Simulation summary

Calculations on Co vacancy in CoSbS [Pbca] (in the growth that favours it most) with r2SCAN with HSE06 band edges (remark: further charges may be stable) yield a formation energy (EF = Eg/2) of 1.59 eV.
Calculations on Al on Mg's site in MgCN2 [P63/mmc] (in the growth that favours it most) with r2SCAN with HSE06 band edges (remark: further charges may be stable) yield a formation energy (EF = Eg/2) of 2.13 eV.
With r2SCAN+rVV10 with HSE06 band edges, we obtain for Cd_Te in magnesium cadmium telluride MgCdTe2 [No. 160] (site 3a at 0 0 0.88, in the growth that favours it most) a formation energy (EF = Eg/2) of 2.27 eV.
Calculations on Ac_Rb in rubidium actinium bismuth sulfide Rb3Ac2BiS6 [No. 12] (site 4g at 0 0.33 0, in the growth that favours it most) with r2SCAN+rVV10 with HSE06 band edges (remark: further charges may be stable) yield a formation energy (EF = Eg/2) of 0.93 eV.